WC predicts that the (001) surface of θ-CuGa2 (P4/mmm) (17.3 Å film) (remark: doubtful: it includes the strain energy of another functional's geometry) has a surface energy σ of 1.1 J/m2.
rMS-RPBEl gives Ti<sub>2</sub>Pt<sub>2</sub>InBi (I-42d) a directionally averaged hole effective mass (harmonic mean) of 0.711 mₑ.
HSE gives Sn<sub>In</sub> (site 1 of 5) in In<sub>5</sub>AlP<sub>2</sub>As<sub>4</sub> (P1) (1 in 15) a theoretical ε(lowest unoccupied) − ε(highest occupied) of 0.000 eV.
When undoped ZnTe (sphalerite, F-43m) is measured, the band gap is 2.2 eV. r²SCAN gives Cd<sub>Zn</sub> in sphalerite ZnTe (12.5% Cd) a theoretical width of the largest electronic gap close to E<sub>F</sub> of 1.614 eV and a theoretical ε(lowest unoccupied) − ε(highest occupied) of 1.614 eV.
r²SCAN predicts that Cu<sub>5</sub>In (Cmmm) has a near-Fermi-level density of states (DOS, window half-width ≈ 0.4 eV) of 0.297 states/eV per atom.
r²SCAN gives CuSbS<sub>3</sub> (C2/m) (remark: doubtful) a directionally averaged hole effective mass (harmonic mean) of 0.380 mₑ.
HSE predicts that a (100) film of Co3PtNi2 (about 11 Å thick (on the ordered crystal's own axes), with Fe for the outermost Ni) has a workfunction of 3.8 eV.
GGA-PBEsol predicts that a sheet of Sn<sub>3</sub>S<sub>2</sub>Se<sub>4</sub> has an E<sub>vac</sub> − E<sub>CBM</sub> of 5.2 eV.
GGA-PBEsol gives CePtIn (P-62m) a formation energy from the elements of -0.9 eV per atom.
MACE-MPA-0 (machine-learned potential) gives Ca<sub>Al</sub><sup>0</sup> (site 3 of 3) in Ca<sub>2</sub>Pt<sub>3</sub>PdAl<sub>4</sub> (P-4m2) (30-atom cell, from the pure elements) a formation enthalpy of 1.6 eV.
PET-OMat-S (machine-learned potential) gives the (100) surface of WRhPt (I4mm) (11.0 Å film) a surface energy σ of 2.5 J/m2.
SCAN+rVV10 gives Si<sub>Ga</sub> (next to 3 As and 1 P) in ordered In<sub>0.25</sub>Ga<sub>0.75</sub>P<sub>0.25</sub>As<sub>0.75</sub> (Pmm2) (1 in 12) (remark: doubtful: it includes the strain energy of another functional's geometry) a substitutional energy of 1.5 eV.
PET-OMAD-S (machine-learned potential) predicts that Ta<sub>3</sub>WMo<sub>2</sub> (Cmmm) has a formation energy from the elements of -0.1 eV per atom.
r2SCAN+D3(BJ)-ATM predicts that the (010) surface of Hg3S2Se (Cc) (6.3 Å film) has an E<sub>vac</sub> − E<sub>CBM</sub> of 4.6 eV.
PET-OMAD-S (machine-learned potential) gives Zr<sub>2</sub>AlSi<sub>2</sub> (C2/c) a mean atomic volume of 17 Å^3/atom.
r2SCAN+D3(BJ)-ATM gives Sb<sub>Sn</sub> in Ca<sub>3</sub>ZnAl<sub>3</sub>Sn<sub>2</sub> (P31m) (1 in 12) a near-Fermi-level density of states (DOS, window half-width ≈ 0.4 eV) of 0.318 states/eV per atom.
mBEEF predicts that the (11-20) surface of Sc2InSe (R-3m) (7.3 Å film) has a workfunction of 3.4 eV.
rev-vdW-DF2 gives Mg<sub>2</sub>Rh<sub>5</sub>GaB<sub>2</sub> (P4/mbm) a near-Fermi-level density of states (DOS, window half-width ≈ 0.4 eV) of 0.287 states/eV per atom.
GGA-PBEsol predicts that the (100) surface of K4OBr2 (I4/mmm) (7.7 Å film) has an ionization potential (IP) of 2.6 eV.
LAK gives the (100) surface of GaAlSb2 (Pmn21) (13.0 Å film) an ionization potential (IP) of 4.9 eV.
HSE gives the (001) surface plane of LaAs<sub>2</sub> (P2<sub>1</sub>/c) (10.2 Å film) an ionization potential (IP) of 3.8 eV.
GGA-PBEsol gives SrSiH<sub>6</sub> (R-3m) a mean atomic volume of 9 Å^3/atom.
PET-OMat-S (machine-learned potential) gives Rh<sub>3</sub>NiPt<sub>3</sub> (Cmcm) a G<sub>Hill</sub> of 98.47 GPa, a Young's modulus (Voigt–Reuss–Hill average) of 259.1 GPa, a max. Γ phonon freq. (computed cell) of 227.8 cm⁻¹, a Rh<sub>3</sub>Ni<sub>4</sub>–Rh<sub>3</sub>Pt<sub>4</sub> mixing energy (I4/mmm endmembers as reference) of -26.43 meV/atom, a polycrystalline Poisson's ratio ν (Hill average) of 0.316 and a polycrystalline P-wave velocity of 4.814 km s⁻¹.
GGA-PBEsol predicts that the (110) surface plane of Au<sub>5</sub>Cu<sub>3</sub> (P4/mmm) (4.0 Å film) has a near-Fermi-level density of states (DOS, window half-width ≈ 0.2 eV) of 0.324 states/eV per atom.